DFT results

Au [Fm-3m], free-standing 1.19 nm thick (111) film, 5 atomic layers, with 6.8 O atoms/nm² adsorbed in an ordered layer on the top face; r2SCAN (remark: partly reconstructed from the ideal cut; the adsorbed layer is unstable against desorbing as molecules); vertical distance of oxygen above the slab's uppermost atom 0.57 Å; smallest O adatom–Au nearest-neighbour separation 2.03 Å